BiSbSe2Te [R3m], freestanding sheet, 2L
functional: LDA
cleavage energy: 0.33 J/m²

SnGe3Se4 [Pm-3m]
functional: r2SCAN+rVV10
remark: doubtful: the cell and its end members may not have kept one structure
energy of mixing from SnSe and GeSe in the Fm-3m structure: 26.64 meV/atom

AlSc2N3(001) surface [Cmcm], thickness t = 8.7 Å
functional: PET-OMat-S (machine-learned potential)
surface energy: 1.01 J/m²

AuPd, (11-20) surface slab, thickness ≈ 7 Å, indexed as {110} in the underlying cubic cell
functional: r2SCAN
remark: doubtful
density of states within about 0.2 eV of the Fermi level: 0.647 states/eV per atom

SnSeS [Imma], (110) surface, 10.8 Å film
functional: PBE+D3(BJ)
ionization potential: 5.83 eV

InSbTe3, Cl-on-Te substitution (Cl_Te) (next to 3 In and 3 Sb) in a sheet, 1 of 12 replaced
functional: PBE+D3(BJ)
remark: doubtful: it includes the strain energy of another functional's geometry
substitution energy: -1.03 eV

Al2Li3(10-11) surface [R-3m], thickness t = 11.1 Å
functional: r2SCAN+D3(BJ)
work function: 3.30 eV

NbTiO4 [Pmma], neutral missing Ti atom (V_Ti), 24-atom supercell, elemental reference states
functional: PBEsol
formation energy: 3.61 eV

ScP [P63/mmc]
functional: PBEsol
calculated band gap: 0.00 eV
lab value: ScP (Fm-3m): band gap 1.1 eV

Al2AsSb [P-4m2], S-on-As substitution (S_As), 1 of 8 replaced
functional: PBE
substitution energy: 0.36 eV

Na3Cl2Br [I4/mmm]
functional: r2SCAN
lattice constant a: 4.042 Å
lattice constant c: 17.08 Å

PdPtSi(100) surface [I-4m2], thickness t = 12.1 Å
functional: r2SCAN
remark: doubtful
surface energy: 1.34 J/m²

BiSb3Se3Te3 [Cm], As-on-Se substitution (As_Se) (site 2 of 3), 1 of 9 replaced
functional: PET-OMat-S+D3(BJ) (machine-learned potential)
substitution energy: 0.70 eV

Mg2PCl(11-20) surface [P-6m2], thickness t = 9.0 Å
functional: LDA
remark: doubtful: it includes the strain energy of another functional's geometry
surface energy: 0.23 J/m²

Ta2HfC3 [P-3m1], neutral missing Ta atom (V_Ta) (site 1 of 3), 48-atom supercell, elemental reference states
functional: PET-OMat-S (machine-learned potential)
formation energy: 4.87 eV

AlGa2InO6 [R3]
functional: PBE+D3
energy of mixing from Ga3AlO6 and In3AlO6 in the R3 structure: 23.07 meV/atom

RhCu [P-6m2]
functional: SevenNet-0 (machine-learned potential)
volume: 13.4 Å³ per atom

AlGaO3(0001) surface [R-3], thickness t = 8.9 Å
functional: HSE06@PBE
ionization potential: 7.88 eV

Si5Ge7N16 [P1], neutral missing N atom (V_N) (site 15 of 16), supercell size: 28 atoms
functional: SCAN
remark: doubtful
net spin moment of the cell: 0.333 μB
largest spin moment on one atom: 0.094 μB

beta-dialuminium titanium pentaoxide [Cmcm]
functional: r2SCAN
elastic Debye temperature: 813.3 K

Nb2TaC3(001) surface [I4/mmm], thickness t = 20.2 Å
functional: PBEsol
work function: 3.75 eV

VTaC2(110) surface [P4/mmm], thickness t = 8.6 Å
functional: PBEsol
mean distance to the nearest neighbour: 2.061 Å
distance between the film's outermost nuclei: 6.589 Å
shortest distance between two atoms: 1.926 Å

cadmium(II) telluride, (110) surface slab, about 14 Å thick, with selenium in place of the outermost tellurium
functional: HSE06@PBE
calculated smallest direct gap: 1.692 eV

Ge3Si3N8 [R3], B substituting for Si, 1 in 6
functional: HSE06
calculated widest gap near the Fermi level: 4.177 eV
calculated gap between filled and empty levels: 0.000 eV
net spin moment of the cell: 1 μB
largest spin moment on one atom: 0.123 μB